{"compound": "amorphous form of InGaZnO4", "system": "In atom (bonded to 5 O; 2.92 Å from the defect) at interstitial H (charge +1; as a hydroxyl; nearest metals Ga at 2.4 Å, In at 2.5 Å, In at 2.7 Å, In at 2.9 Å and In at 3.0 Å)", "method": "HSE06 on r2SCAN geometries", "remark": "such values missed their lab check, which had only other elements; a learned potential made the glass; the sign means little, as η is near 1", "¹¹⁵In quadrupole coupling C_Q (eQV_zz/h) [MHz]": -301}
{"compound": "AlTi", "space_group": "P4/mmm", "system": "isolated [110] wire in vacuum, 0.76 nm in diameter,, indices of the four-atom cell, 8 atoms per repeat, as Al4Ti4", "method": "DFT-r2SCAN", "remark": "magnetic here, unlike the bulk, perhaps spuriously", "maximum magnetic moment per atomic site [μ_B]": 1.29, "algebraically smallest magnetic moment on any atom (largest moment defined as positive) [μ_B]": -0.04, "sum of local magnetic moments per 8-atom cell [μ_B]": 4.45}
{"compound": "gaseous FeMe2⁻", "system": "quartet, anion of: dimethyliron", "method": "ωB97X-D3(BJ)", "Fe–C distance (center to ligand) [Å]": 2.060, "θ(C–Fe–C) [°]": 179}
{"compound": "clean Cu(111) surface", "system": "N atom (bonded to O, and to 3 Cu of the surface) of intact adsorbed NO, coverage = 1.14/nm2", "method": "PBEsol ΔSCF on r2SCAN+rVV10 geometries", "remark": "not checked against measurements", "N 1s chemical shift from nitrogen bonded to 3 H in the free NH3 molecule, vacuum-referenced by adding the adsorbate-free surface's work function [eV]": -1.05}
{"compound": "B_Ni defect 1.6 Å beneath the Ni/Si-terminated (010) surface of NiSi", "system": "c > a > b cell setting, B does not stay on the site when relaxed", "method": "BEEF-vdW on rescaled rev-vdW-DF2 geometries", "remark": "the same calculation in rev-vdW-DF2 missed its lab check on pure metals", "B_Ni defect formation energy with chemical potentials from gas-phase BH3 minus 3/2 H2 for B and the ferromagnetic elemental solid for Ni [eV]": 1.38, "energy of segregation from the corresponding site 5.0 Å deep to this site (negative if favorable) [eV]": -0.57}
{"compound": "pair of neutral Cu and Sb atoms in vacuum", "system": "lowest electronic state identified", "method": "scalar-relativistic r2SCAN", "gap from the lowest to the next electron configuration found with the atoms 0.3 Å apart [eV]": 0.95, "gap from the lowest to the next electron configuration found with the atoms 0.35 Å apart [eV]": 0.89, "gap from the lowest to the next electron configuration found with the atoms 0.4 Å apart [eV]": 0.08, "gap from the lowest to the next electron configuration found with the atoms 1 Å apart [eV]": 0.27, "gap from the lowest to the next electron configuration found with the atoms 1.1 Å apart [eV]": 0.34, "gap from the lowest to the next electron configuration found with the atoms 1.2 Å apart [eV]": 0.41}
{"compound": "non-crystalline In–Ga–Zn oxide with [In]:[Ga]:[Zn] = 5:1:6", "system": "Ga atom (neighbours O at 1.80, 1.82 and 1.86 Å; nearest metal Zn at 3.03 Å; 1.72 Å from the defect) with the most spin in its sphere at an O vacancy (charge +1; the missing O was bonded to 1 In, 1 Ga and 2 Zn; nearest metals Ga at 1.7 Å, Zn at 1.8 Å, Zn at 2.0 Å, In at 2.6 Å and Zn at 3.3 Å)", "method": "LAK on r2SCAN geometries", "remark": "not checked against measurements; a learned potential made the glass; the isotropic part lacks core polarization; this form is never the stable one in HSE06", "isotropic ⁶⁹Ga hyperfine interaction A_iso [MHz]": 578, "⁶⁹Ga principal HFCC (smallest in magnitude) [MHz]": 527, "principal ⁶⁹Ga HFCC (middle in magnitude) [MHz]": 529, "largest-magnitude principal value of the ⁶⁹Ga hyperfine tensor [MHz]": 680}
{"compound": "Si–O bond-breaking reaction of water with Si(OSiH3)F2-OSiH3 (a cluster mimicking SiO2) promoted by H2PO4⁻(aq)", "system": "3 extra explicit H2O, [etchant] = 1 M, associative pathway", "method": "r2SCAN-D4/SMD//B3LYP-D4", "remark": "this method missed its lab check", "ΔG‡(25 °C, largest rise from reactants or any earlier minimum) [kJ/mol]": 41.6, "log10 k (Eyring, per bond, k in s⁻¹, 25 °C, 1 M etchant)": 5.5}
{"compound": "α-N4Si3", "system": "point defect S_N, 6c site, 3 silicon neighbours, average distance 1.73 Å, chemical potentials fixed at the pure-element values", "method": "DFT-HSE06", "remark": "not checked against measurements", "formation energy with the Fermi level at midgap [eV]": 4.00, "preferred defect charge q with the electron chemical potential at mid-gap [e]": 1, "formation energy (charge +1, Fermi level at VBM) [eV]": 0.94, "formation energy (charge -1, Fermi level at VBM) [eV]": 9.32, "formation energy (charge -3, Fermi level at VBM) [eV]": 19.65}
{"compound": "hydrogenated amorphous SiCN with 39 atomic percent hydrogen (simulated as Si36N22C28H54)", "system": "one CO2 molecule, at one supercell's bottleneck, with a closest C–H contact of 2.12 Å and its centre 1.96 Å from the nearest atom of the empty host", "method": "PBE0-D3(BJ) on r2SCAN+rVV10 geometries", "remark": "not checked against measurements; the glass is a bond-switching model; for the intact gas, which may also react with the glass", "permeation energy barrier ΔE_perm (top of the easiest pathway through the glass, with the free gas as zero) [eV]": 0.27, "migration barrier from the lowest-energy site to the highest saddle point on the most favorable path through the glass [eV]": 0.59}
{"compound": "amorphous Ta2O5 with 4.7 OH per nm²", "system": "reaction O-H* + HfCp2Me2 → O-Hf(C5H5)Me2* + CpH (HfCp2Me2 = bis(cyclopentadienyl)dimethylhafnium), 1.27 nm² cell", "method": "rev-vdW-DF2//r2SCAN+rVV10", "remark": "not checked against measurements; one patch of a glass that a learned potential made; the slab has a lower form", "reaction energy from the separated reactants to the adsorbed products [eV]": -1.20, "ΔE_r for non-interacting reactants going to non-interacting products [eV]": -0.49, "ΔE_rxn (separated reactants → separated products, surface annealed) [eV]": -0.62, "energy of desorption of the volatile product [eV]": 0.71}
{"compound": "SiMe3(NHSiMe3) adsorbed on hydroxylated bixbyite Y2O3(111), with 3.1 bridging OH per nm²", "system": "coverage 0.52 × 10¹⁴ cm⁻², molecular state", "method": "r2SCAN+rVV10", "q_ads (Bader, net) [e]": -0.08, "vacuum-level change caused by the adsorbate [eV]": -0.04}
{"compound": "Ir", "space_group": "Fm-3m", "system": "uniaxial tension along [100] superimposed on a constant hydrostatic pressure of 4 GPa, other stress components relaxed, stress and strain relative to the hydrostatic state", "method": "DFT-PBEsol", "remark": "not checked against measurements; in r2SCAN an instability sets in before the peak", "ideal tensile strength (first maximum of the true stress) [GPa]": 56.0, "engineering tensile strain at peak stress [%]": 27.5}
{"compound": "wurtzite AlN with Mg on 16.7% of the cation sites and Si on 16.7% of the cation sites", "system": "stress-free, one quasi-random Al32Mg8Si8N48 cell, uniform polarization reversal through the layered hexagonal structure", "method": "r2SCAN+rVV10", "remark": "this method missed its lab check; real films switch at far lower fields", "intrinsic E_c from the steepest slope of the path (forward) [MV/cm]": 33.2, "intrinsic coercive field for backward switching, from the steepest slope of the energy path [MV/cm]": 33.1}
{"compound": "clean W(110) vs. amorphous SiO2 with 4.1 OH/nm²", "system": "initial uptake of bis(cyclopentadienyl)dimethylhafnium after the inhibitor butanal (100 Pa; a full layer wherever it stays), precursor gas at 10 Pa", "method": "transition-state theory on optB88-vdW//r2SCAN+rVV10 (no better than guessing on published processes)", "remark": "r2SCAN+rVV10 missed its lab check on sticking probabilities; first steps on ideal surfaces, not a film's selectivity; one patch of a glass that a learned potential made; the slab has a lower form; this approach missed its lab check on selectivity; uptake on W(110) is rough", "log10 of the ratio of the uptake rate on W(110) to that on SiO2 at 150 °C": -3.2, "log10 of the ratio of the uptake rate on W(110) to that on SiO2 at 250 °C": -3.8}
{"compound": "monoclinic Hf0.5Zr0.5O2 of space group P21/c doped with Y (12.5% of cation sites) and Ti (6.25% of cation sites), compensated by vacancies on 3.12% of O sites", "system": "relaxed lattice parameters and positions (zero stress), one Hf13Zr13Y4Ti2O62 SQS, no configurational averaging", "method": "DFT-PBEsol", "remark": "not checked against measurements", "smallest of the three pseudocubic lattice parameters [Å]": 5.157, "median of the three pseudocubic lattice parameters [Å]": 5.212, "pseudocubic long-axis length [Å]": 5.280}
{"compound": "MoSi2(112) surface reaction SiH3Cl* → SiH3* + Cl* (tetragonal structure, Si-terminated slab, 16.9 at./nm² of preadsorbed Si)", "system": "periodic surface cell of 1.24 square nanometres", "method": "RPBE//rev-vdW-DF2", "remark": "not checked against measurements; the surface itself rearranges; the layer rearranges into a lower form than its reference; the layer has a lower arrangement that the search missed", "reaction energy for separately adsorbed reactants and products [eV]": -1.53}
{"compound": "chlorine substituting for oxygen in amorphous indium gallium zinc oxide (In:Ga:Zn = 1:4:1)", "system": "threefold O site in the pristine host, with Ga at 1.82 Å, Zn at 1.96 Å and In at 2.08 Å", "method": "DD-PBE0", "remark": "a learned potential made the glass; not checked against measurements; one site in one model", "V_O filling energy per ½Cl2 (charge 0 vacant, +1 occupied, ε_F at the CBM, negative if energy is released) [eV]": -0.75, "V_O filling energy per ½Cl2 (charge +2 vacant, +1 occupied, ε_F at the CBM, negative if energy is released) [eV]": -3.39}
{"compound": "anatase TiO2 with 2 Al for Ti and 1 O vacancy in 8 formula units", "system": "lowest arrangement found, (001) film at +2% biaxial strain, space group P-1", "method": "r2SCAN+rVV10", "remark": "not checked against measurements", "deformation energy vs. the unstressed lattice [meV per formula unit]": 12.9, "average in-plane normal stress (positive in tension) [GPa]": 2.7}
{"compound": "W", "space_group": "Pm-3n", "system": "interstitial O, most stable site, O next to 5 W, O taken from O2 gas", "method": "RPBE on rescaled r2SCAN geometries", "remark": "the same calculation in r2SCAN missed its lab check on heats of solution", "solution energy E_sol excluding zero-point energy [eV]": 0.10, "solution energy E_sol with r²SCAN ZPE [eV]": 0.16}
{"compound": "Ni cluster of 4 atoms on θ-TaN(0001) with the next N layer fully replaced by NH", "system": "most favorable adsorption geometry found, cluster unreacted with the surface", "method": "RPBE", "remark": "the same calculation in r2SCAN+rVV10 missed its lab check; rests on an intact structure that is metastable against reacting with the surface; an idealized termination", "cluster binding energy per atom vs. separated adatoms on the surface (positive = bound) [eV]": 0.50, "ΔE per atom relative to bulk metal [eV]": 1.91, "E_b/n relative to isolated gas-phase atoms (positive = bound) [eV]": 2.23, "splitting energy into 2-atom + 2-atom adsorbed clusters [eV]": 1.65}
{"compound": "baddeleyite-type HfO2", "system": "point defect B_Hf, spin magnetic moments of 2 and 1 μB in charge states +1 and 0, respectively", "method": "HISS + one-dimensional multiphonon theory with HSE06 coupling", "remark": "it has rearranged away from the named sites; the same atoms are lower as another defect; the host also self-traps holes; near or past the s-wave limit, so it only shows fast capture; such values missed their lab check badly, and real capture can be far faster", "direct multiphonon-emission cross section for valence-band hole capture at room temperature, q = 0 [cm²]": 8.7e-15}
{"compound": "gaseous IrI(CO)", "system": "name: carbonyliodoiridium", "method": "PBE0-D3(BJ)//ωB97X-D3(BJ)", "remark": "not checked against measurements; a ground state's spin is unsure", "VIE [eV]": 8.82, "IE_ad [eV]": 8.65, "adiabatic electron affinity [eV]": 3.22}
{"compound": "α-cristobalite SiO2(101) with 4.9 single silanols per nm²", "system": "reaction O-Zr(C5H5)(NMe2)2* → O-ZrH(C5H5)(NMe2)* + MeN=CH2 (β-hydride elimination; following O-H* + ZrCp(NMe2)3 → O-Zr(C5H5)(NMe2)2* + HNMe2; the grafted Zr is bonded to one O of the surface), 1.63 nm² cell", "method": "HSE06-D3(BJ)//r2SCAN+rVV10", "remark": "not checked against measurements", "ΔE‡ [eV]": 2.05, "ΔE‡_rev (adsorbed products) [eV]": 0.37, "overall reaction barrier, maximum energy rise from any state to a subsequent state, including product desorption [eV]": 2.40}